DFT results

formula, symmetry, functional, result
YAgCdF6, P42nm, DFT-r2SCAN, nearest neighbours (Y–F) 2.17 Å; nearest neighbours (Cd–F) 2.21 Å; nearest neighbours (Ag–F) 2.38 Å
monoclinic Rh4Fe, C2/m, DFT-r2SCAN, nearest neighbours (Rh–Rh) 2.62 Å; nearest neighbours (Fe–Rh) 2.63 Å
Ra2Rh3O8, P-1, DFT-r2SCAN, nearest neighbours (Rh–O) 1.94 Å; nearest neighbours (Ra–O) 2.59 Å
BaSnP2, C2/c, r²SCAN+rVV10, nearest neighbours (Sn–P) 2.50 Å; nearest neighbours (Ba–P) 3.15 Å
KNa2GdBr6, R3, r²SCAN+rVV10, nearest neighbours (Gd–Br) 2.81 Å; nearest neighbours (Na–Br) 2.90 Å; nearest neighbours (K–Br) 3.17 Å
triclinic CaMoO6Se, P-1, DFT-r2SCAN, nearest neighbours (Se–O) 1.69 Å; nearest neighbours (Mo–O) 1.70 Å; nearest neighbours (Ca–O) 2.38 Å
monoclinic NbFeBa4O8, P21/c, r²SCAN+U, nearest neighbours (Fe–O) 1.86 Å; nearest neighbours (Nb–O) 1.90 Å; nearest neighbours (Ba–O) 2.52 Å
cubic NpCrRa2O6, Fm-3m, r²SCAN+U, nearest neighbours (Cr–O) 2.04 Å; nearest neighbours (Np–O) 2.16 Å; nearest neighbours (Ra–O) 2.97 Å
β-strontium disilicide, -, DFT-r2SCAN, nearest neighbours (Si–Si) 2.32 Å; nearest neighbours (Sr–Si) 3.20 Å
tetragonal CuPtLaSi2, I-4m2, DFT-r2SCAN, nearest neighbours (Cu–Si) 2.46 Å; nearest neighbours (Pt–Si) 2.46 Å; nearest neighbours (La–Si) 3.22 Å
tetragonal Ir9FeV2, P4/mmm, DFT-r2SCAN, nearest neighbours (V–Ir) 2.64 Å; nearest neighbours (Ir–Ir) 2.68 Å; nearest neighbours (Fe–Ir) 2.69 Å
CaAu2Sb2, P21/m, r²SCAN+rVV10, nearest neighbours (Au–Sb) 2.65 Å; nearest neighbours (Ca–Au) 3.00 Å
tetragonal Co2CaAs2, P4/nmm, DFT-r2SCAN, nearest neighbours (Co–As) 2.32 Å; nearest neighbours (Ca–As) 3.10 Å
orthorhombic Rb7O2I3, Cmmm, r²SCAN+rVV10, nearest neighbours (Rb–O) 2.62 Å; nearest neighbours (Rb–I) 3.74 Å
orthorhombic Bi2RuLa5, Pnma, r²SCAN+rVV10, nearest neighbours (La–Ru) 2.79 Å; nearest neighbours (La–Bi) 3.32 Å
orthorhombic Pd3Ru3V2, Pmmm, DFT-r2SCAN, nearest neighbours (V–Ru) 2.61 Å; nearest neighbours (Ru–Pd) 2.65 Å; nearest neighbours (Pd–Pd) 2.66 Å
tetragonal GaNi6Zr, P4/mmm, DFT-r2SCAN, nearest neighbours (Ni–Ga) 2.47 Å; nearest neighbours (Ni–Ni) 2.47 Å; nearest neighbours (Zr–Ni) 2.60 Å
cubic GaNi4Hf, F-43m, DFT-r2SCAN, nearest neighbours (Ni–Ni) 2.36 Å; nearest neighbours (Hf–Ni) 2.78 Å; nearest neighbours (Ni–Ga) 2.78 Å
RaEuHfZrO6, F-43m, DFT-r2SCAN, nearest neighbours (Hf–O) 2.08 Å; nearest neighbours (Zr–O) 2.10 Å; nearest neighbours (Eu–O) 2.96 Å; nearest neighbours (Ra–O) 2.96 Å
RbLiAg2Te2, C2/m, r²SCAN+rVV10, nearest neighbours (Li–Ag) 2.74 Å; nearest neighbours (Ag–Te) 2.76 Å; nearest neighbours (Li–Te) 2.80 Å; nearest neighbours (Rb–Te) 3.66 Å
D022 Ni3W, -, DFT-r2SCAN, nearest neighbours (Ni–Ni) 2.51 Å; nearest neighbours (W–Ni) 2.51 Å
trigonal Hg2CaK3F9, P-3m1, DFT-r2SCAN, nearest neighbours (Ca–F) 2.21 Å; nearest neighbours (Hg–F) 2.24 Å; nearest neighbours (K–F) 2.84 Å
trigonal Nb3SI4Cl3, P3m1, r²SCAN+rVV10, nearest neighbours (Nb–S) 2.40 Å; nearest neighbours (Nb–Cl) 2.43 Å; nearest neighbours (Nb–I) 2.89 Å
hexagonal PtZr6P2, P-62m, DFT-r2SCAN, nearest neighbours (Zr–Pt) 2.67 Å; nearest neighbours (Zr–P) 2.77 Å